DFT results

Compound, Space group, Functional, Remark, Energy of formation [eV per atom]
AgAl4Cu2Ir, P3m1, PET-OMat-S (machine-learned potential), -, -0.36
BiSSbSe2, P3m1, r²SCAN+rVV10, -, -0.38
PdAu2In, P4/mmm, vdW-DF-C09, -, -0.27
As2Co4GeSiY2, Amm2, optB86b-vdW, doubtful: it includes the strain energy of another functional's geometry, -0.76
C4NbTi7, R3m, r²SCAN+SOC, -, -0.76
AlAs2Ga4P3, Imm2, hybrid DFT (HSE06), doubtful: it includes the strain energy of another functional's geometry, -0.53
AuBa4CuP4Pd2, Imm2, PET-OMat-S (machine-learned potential), -, -0.88
AuPtSn4, P4/mmm, PET-OMat-S (machine-learned potential), -, -0.29
Al3In3P2Sb4, P3m1, DFT (LDA), -, -0.17
Ba2Co3Cu2Ir, Pm, DFT (PBEsol), -, 0.10
GeNi2Si, Pmn2_1, PET-OMat-S (machine-learned potential), -, -0.38
AuPdY2, Fm-3m, DFT (r2SCAN), -, -0.91
CN4V2W3, P3m1, DFT (PBEsol), -, -0.75
Ga2ZnZr, P4/mmm, OFR2, -, -0.51
S10Sn3Zr2, P-3m1, rVV10, -, -0.98
Be2Cl5Cs, C2, PET-OMat-S (machine-learned potential), -, -1.80
CsGaTe2, P4_2/m, hybrid DFT (HSE06), doubtful: it includes the strain energy of another functional's geometry, -0.82
NbV2Al3, C2/m, DFT (r2SCAN), -, -0.30
InHfZn, I4mm, hybrid DFT (HSE06), -, -0.10
cubic double perovskite AlO6Sr2Ta, -, DFT (PBEsol), -, -3.17
InGaAlBAs4, I-4, SOGGA, doubtful: it includes the strain energy of another functional's geometry, -0.09
Nb2Mo4IrPt, Pmmm, PET-OMat-S (machine-learned potential), -, -0.20
GeLi2S4Zn, I-42m, vdW-DF-cx, -, -0.98
CuGeMgPd, F-43m, DFT (PBEsol), -, -0.34